Computed values

Within DFT-PBE, 8H-ZnS [P6₃mc, No. 186] ((0001) biaxial strain, ε∥ = -3%, ε⊥ = 0) is found to have an average nearest-neighbor distance of 2.306 Å, a smallest first-neighbour distance of zinc of 2.306 Å and a longest center-to-vertex distance in the Zn coordination polyhedron of 2.321 Å.
Within DFT-PBEsol, RuScBa₂O₆ [R-3m, No. 166] (using the Ba₂LaRuO₆ cell parameters) is found to have an average nearest-neighbor distance of 2.239 Å and an average of the 6 shortest interatomic distances from the Sc site of 2.228 Å.
Within PBE+D3(BJ), ordered W₀.₅Mo₀.₅SSe [P3m1, No. 156] ((0001) biaxial strain, ε∥ = +4.5%, ε⊥ = 0) is found to have an average nearest-neighbor distance of 2.483 Å, a smallest first-neighbour distance of selenium of 2.557 Å and a longest center-to-vertex distance in the Se coordination polyhedron of 2.562 Å.
Within DFT-r2SCAN, TaNbC2 [Pmm2] (on the lattice of TaNbN2) is found to have an average nearest-neighbor distance of 2.228 Å and an average of the 6 shortest interatomic distances from the C site of 2.230 Å.
CrFeSiGe [P2₁, No. 4] ((100) biaxial strain, ε∥ = +1%, ε⊥ = 0) was studied in DFT-PBEsol, where its average nearest-neighbor distance equals 2.323 Å, its smallest first-neighbour distance of silicon equals 2.265 Å and its longest center-to-vertex distance in the Si coordination polyhedron equals 2.606 Å.
Within DFT-PBE, alpha′-Ag3In [Pm-3m] (+3% uniaxial strain along [001], other dimensions held) is found to have an average nearest-neighbor distance of 2.995 Å, a smallest first-neighbour distance of indium of 2.995 Å and a longest center-to-vertex distance in the In coordination polyhedron of 3.041 Å.
ordered Si₀.₅Ge₀.₅ [C2/m, No. 12] ((100) biaxial strain, ε∥ = +1.5%, ε⊥ = 0) was studied in DFT-PBE, where its average nearest-neighbor distance equals 2.420 Å, its smallest first-neighbour distance of silicon equals 2.384 Å and its longest center-to-vertex distance in the Si coordination polyhedron equals 2.462 Å.
PdCo [C2/m, No. 12] ((100) biaxial strain, ε∥ = +1%, ε⊥ = 0) was studied in DFT-PBE, where its average nearest-neighbor distance equals 2.553 Å, its smallest first-neighbour distance of cobalt equals 2.470 Å and its longest center-to-vertex distance in the Co coordination polyhedron equals 2.978 Å.
Within DFT-PBE, ordered Ta₀.₂₅Nb₀.₇₅Co₂ [R3m, No. 160] ((0001) biaxial strain, ε∥ = +2%, ε⊥ = 0) is found to have an average nearest-neighbor distance of 2.519 Å, a smallest first-neighbour distance of tantalum of 2.805 Å and a longest center-to-vertex distance in the Ta coordination polyhedron of 2.983 Å.
TaW₃S₄Se₄ [P-6m2, No. 187] (using the W₃VS₄Se₄ cell parameters) was studied in PBE+D3(BJ), where its average nearest-neighbor distance equals 2.478 Å and its average of the 6 shortest interatomic distances from the Ta site equals 2.446 Å.
ordered ZnS₀.₅Se₀.₅ [P3m1, No. 156] (uniaxial ε_[11-20] = +2%, ε⊥ = 0) was studied in DFT-PBE, where its average nearest-neighbor distance equals 2.402 Å, its smallest first-neighbour distance of zinc equals 2.370 Å and its longest center-to-vertex distance in the Zn coordination polyhedron equals 2.499 Å.
Within DFT (LDA), Al₃YO₆ [R3, No. 146] (uniaxial ε_[0001] = -3.6%, ε⊥ = 0) is found to have an average nearest-neighbor distance of 1.872 Å, a smallest first-neighbour distance of yttrium of 2.115 Å and a longest center-to-vertex distance in the Y coordination polyhedron of 2.115 Å.